With r2SCAN + harmonic transition-state theory, we obtain for migration of the H interstitial in tetragonal WSi2 (tungsten silicide) in I4/mmm (no tunneling, in the slowest direction, along [001]) (remark: not checked against measurements) a log₁₀[D(100 °C)/(m² s⁻¹)] of -15.2, a log₁₀[D(400 °C)/(m² s⁻¹)] of -10.8, a log₁₀[D(800 °C)/(m² s⁻¹)] of -8.8, an effective activation energy of diffusivity, −kB d(ln D)/d(1/T), at 400 °C of 0.73 eV and a common logarithm of the diffusion frequency factor D₀ in m²/s at 400 °C of -5.3.
With RPBE + harmonic transition-state theory on rescaled r2SCAN geometries and vibrations, we obtain for migration of the F interstitial in hexagonal tantalum nitride Ta5N6 in P63/mcm (in the fastest direction, along [001]) (remark: not checked against measurements; the real crystal is probably full of vacancies, unlike this ideal one; one saddle of the network is mostly a move of host atoms, with an assumed prefactor; most of the impurity would be trapped at vacancies, so a measured diffusivity would be lower) a log₁₀[D(100 °C)/(m² s⁻¹)] of -37.4, a log₁₀[D(400 °C)/(m² s⁻¹)] of -23.8, a log₁₀[D(800 °C)/(m² s⁻¹)] of -17.5, an effective activation energy of diffusivity, −kB d(ln D)/d(1/T), at 400 °C of 2.26 eV and a common logarithm of the diffusion frequency factor D₀ in m²/s at 400 °C of -6.9.
Calculations on F migration by the interstitial mechanism in PtAl2 in Fm-3m with r2SCAN + harmonic transition-state theory (remark: not checked against measurements; the lowest interstitial has a host atom off its site, which may take a high barrier to reach; in the undisturbed crystal it would dissolve less, bind to vacancies more strongly and perhaps move faster; an unconverged hop may be higher; reaching this path from the most stable site may cost more) yield a log₁₀[D(100 °C)/(m² s⁻¹)] of -19.5, a log₁₀[D(400 °C)/(m² s⁻¹)] of -14.1, a log₁₀[D(800 °C)/(m² s⁻¹)] of -11.6 and an effective activation energy of diffusivity, −kB d(ln D)/d(1/T), at 400 °C of 0.89 eV.
Calculations on migration of the Ar interstitial in cubic RuSi (ruthenium monosilicide) in Pm-3m (at rest Ar takes a site of Si and pushes that atom out) with PBEsol + harmonic transition-state theory on rescaled r2SCAN geometries and vibrations (remark: not checked against measurements; the small cell strains the interstitial, raising its energy; the small cell strains the saddle, raising its energy; most of the impurity would be trapped at vacancies, so a measured diffusivity would be lower) yield a log₁₀[D(100 °C)/(m² s⁻¹)] of -25.2, a log₁₀[D(400 °C)/(m² s⁻¹)] of -17.4, a log₁₀[D(800 °C)/(m² s⁻¹)] of -13.8, an effective activation energy of diffusivity, −kB d(ln D)/d(1/T), at 400 °C of 1.29 eV and a common logarithm of the diffusion frequency factor D₀ in m²/s at 400 °C of -7.8.
With r2SCAN+rVV10 + harmonic transition-state theory on rescaled r2SCAN geometries and vibrations, we obtain for migration of the C interstitial in hexagonal ZrB2 (zirconium boride) in P6/mmm (on the way C takes a site of B and pushes that atom out, in the slowest direction, along [001]) (remark: not checked against measurements; most of the impurity would be trapped at vacancies, so a measured diffusivity would be lower) a log₁₀[D(100 °C)/(m² s⁻¹)] of -39.1, a log₁₀[D(400 °C)/(m² s⁻¹)] of -24.2, a log₁₀[D(800 °C)/(m² s⁻¹)] of -17.3, an effective activation energy of diffusivity, −kB d(ln D)/d(1/T), at 400 °C of 2.47 eV and a common logarithm of the diffusion frequency factor D₀ in m²/s at 400 °C of -5.7.
With PBEsol + harmonic transition-state theory on rescaled r2SCAN geometries and vibrations, we obtain for migration of the Cl interstitial in hexagonal TaN (tantalum(III) nitride) in P-6m2 (at rest Cl takes a site of N and pushes that atom out, in the slowest direction, within the (001) plane) (remark: not checked against measurements; the small cell strains the interstitial, raising its energy; the small cell strains the saddle, raising its energy; a lower path may have been missed; most of the impurity would be trapped at vacancies, so a measured diffusivity would be lower; reaching this path from the most stable site may cost more) a log₁₀[D(100 °C)/(m² s⁻¹)] of -62.2, a log₁₀[D(400 °C)/(m² s⁻¹)] of -37.4, a log₁₀[D(800 °C)/(m² s⁻¹)] of -25.9, an effective activation energy of diffusivity, −kB d(ln D)/d(1/T), at 400 °C of 4.12 eV and a common logarithm of the diffusion frequency factor D₀ in m²/s at 400 °C of -6.6.